Q: What does vdW-DF2 give for SiMe3(NMe2) adsorbed on bare tetragonal W2N(001), of the β-Mo2N type (molecular adsorption, coverage 0.68 nm⁻²) (remark: the surface is metastable, as it has a lower form; at best metastable, as a reacted form is lower in r2SCAN+rVV10)?
A: The shortest N-W bond length between adsorbate and surface is 2.58 Å.